Compound  Case  Theory  Remark  Si–Si distance at the transition state (breaking bond) [Å]  Magnitude of the imaginary frequency at the transition state in the rigid-slab approximation [cm^-1]  net Bader charge on the adsorbate in the activated complex [e]  Zero-point vibrational energy correction to the forward reaction barrier [eV]
the reaction Si2Cl6* → 2 SiCl3* on Ni/Si-terminated NiSi(111) precovered with 1.9 acac per nm²  1.54 nm² cell, acac: acetylacetonate  rev-vdW-DF2  DFT didn't follow the whole path; further bonds break past the saddle  3.04  90  -1.02  -0.05
reaction Si3H8* → SiH3SiH2* + SiH3* on Si-terminated PtSi(011) (axes b < a < c) precovered with 15.8 Si per nm²  supercell area of 1.58 nm²  rev-vdW-DF2  the search may have missed a lower arrangement of the layer  2.62  235  0.01  -0.04